Simulation summary

Na₂TeO₃ in P3̄ / MACE-MPA-0 (machine-learned potential) / elastic constant C44: 7.50 GPa / highest zone-centre vibration of the computed cell: 713.5 cm⁻¹ / Poisson's ratio (Hill average): 0.280 / longitudinal speed of sound in a polycrystal: 3.666 km/s / transverse speed of sound in a polycrystal: 2.026 km/s / elastic Debye temperature: 268.2 K
TaNbN2 in P-6 / PET-OMat-S (machine-learned potential) / elastic constant C44: 182.8 GPa / Poisson's ratio (Hill average): 0.259 / longitudinal speed of sound in a polycrystal: 6.957 km/s / transverse speed of sound in a polycrystal: 3.969 km/s / elastic Debye temperature: 578.6 K
RhCuAl₄ in I422 / PET-OMAD-S (machine-learned potential) / elastic constant C44: 23.58 GPa
PbSnSTe in R3m / PET-OMat-S (machine-learned potential) (remark: doubtful: the cell is unstable against strain in DFT) / elastic constant C44: 11.26 GPa / Poisson's ratio (Hill average): 0.339 / longitudinal speed of sound in a polycrystal: 2.740 km/s / transverse speed of sound in a polycrystal: 1.354 km/s / elastic Debye temperature: 145.7 K
RuPdZnPb in P4mm / MACE-MPA-0 (machine-learned potential) / elastic constant C44: 29.81 GPa / Poisson's ratio (Hill average): 0.386 / longitudinal speed of sound in a polycrystal: 3.525 km/s / transverse speed of sound in a polycrystal: 1.517 km/s / elastic Debye temperature: 198.9 K
Cd2SSe in P-4m2 / PET-OMat-S+D3(BJ) (machine-learned potential) / elastic constant C44: 21.90 GPa / Poisson's ratio (Hill average): 0.370 / longitudinal speed of sound in a polycrystal: 3.776 km/s / transverse speed of sound in a polycrystal: 1.712 km/s / elastic Debye temperature: 191.8 K
HfSn₃Se₈ in P3̄m1 / PBE+D3(BJ) / elastic constant C44: 10.75 GPa / energy of mixing from SnSe2 and HfSe2 in the P-3m1 structure: 45.49 meV/atom
TaCo₂Al in P4/mmm / PET-OMat-S (machine-learned potential) / elastic constant C44: 99.88 GPa / Poisson's ratio (Hill average): 0.314
Li₄Ag₂InBi in R3m / MACE-MPA-0 (machine-learned potential) / elastic constant C44: 11.87 GPa
YSc₃In₃N₇ in R3m / PET-OMat-S (machine-learned potential) / elastic constant C44: 86.19 GPa / Poisson's ratio (Hill average): 0.254
Fe₂PtNi₉ in P3̄m1 / PET-OMat-S (machine-learned potential) / elastic constant C44: 76.01 GPa
Ba₄HgCdSn₂ in R3̄m / PBE (remark: doubtful) / elastic constant C44: 14.90 GPa / Poisson's ratio (Hill average): 0.235 / longitudinal speed of sound in a polycrystal: 2.782 km/s / transverse speed of sound in a polycrystal: 1.637 km/s / elastic Debye temperature: 160.4 K
ordered Ta₀.₂Nb₀.₈N in P6̄m2 / PET-OMAD-S (machine-learned potential) / elastic constant C44: 183.2 GPa / Poisson's ratio (Hill average): 0.239
MgHfO3 in R-3 / MACE-MPA-0 (machine-learned potential) / elastic constant C44: 65.52 GPa / Poisson's ratio (Hill average): 0.281 / longitudinal speed of sound in a polycrystal: 5.850 km/s / transverse speed of sound in a polycrystal: 3.230 km/s / elastic Debye temperature: 470.5 K
Ti₃Nb₃Al₂C₄ in P3̄m1 / SevenNet-l3i5 (machine-learned potential) / elastic constant C44: 78.61 GPa / Poisson's ratio (Hill average): 0.288
ZnSiSb₂ in R3m / PET-OMAD-S (machine-learned potential) / elastic constant C44: 20.69 GPa
ordered In₀.₈Al₀.₂P in I4̄ / PET-OMAD-S (machine-learned potential) / elastic constant C44: 42.53 GPa
Co₅Cu in P6̄2m / EAM (force field) / elastic constant C44: 61.50 GPa / Poisson's ratio (Hill average): 0.336
CaAgP in P6̄2m / PBEsol (remark: doubtful) / elastic constant C44: 51.08 GPa / Poisson's ratio (Hill average): 0.246 / longitudinal speed of sound in a polycrystal: 5.229 km/s / transverse speed of sound in a polycrystal: 3.034 km/s / elastic Debye temperature: 374.6 K
AgTiGe in P6̄2m / PET-OMat-S (machine-learned potential) / elastic constant C44: 65.79 GPa
PbSb2O6 in P-31m / MACE-MPA-0 (machine-learned potential) / elastic constant C44: 34.21 GPa / Poisson's ratio (Hill average): 0.289 / longitudinal speed of sound in a polycrystal: 4.698 km/s / transverse speed of sound in a polycrystal: 2.561 km/s / elastic Debye temperature: 342.6 K
ordered ZnSe₀.₅Te₀.₅ in P4̄m2 / r²SCAN / elastic constant C44: 36.47 GPa / Poisson's ratio (Hill average): 0.292 / longitudinal speed of sound in a polycrystal: 4.118 km/s / transverse speed of sound in a polycrystal: 2.231 km/s / elastic Debye temperature: 251.5 K
ZnAlGaSe₄ in I4̄ / MACE-MPA-0 (machine-learned potential) / elastic constant C44: 33.76 GPa / highest zone-centre vibration of the computed cell: 336.6 cm⁻¹ / energy of mixing from ZnAl2Se4 and ZnGa2Se4 in the I-4 structure: 1.554 meV/atom / Poisson's ratio (Hill average): 0.257 / longitudinal speed of sound in a polycrystal: 4.044 km/s / transverse speed of sound in a polycrystal: 2.311 km/s
BaTaSbO₆ in P312 / SevenNet-0 (machine-learned potential) / elastic constant C44: 28.97 GPa / Poisson's ratio (Hill average): 0.311 / longitudinal speed of sound in a polycrystal: 4.583 km/s / transverse speed of sound in a polycrystal: 2.401 km/s / elastic Debye temperature: 315.5 K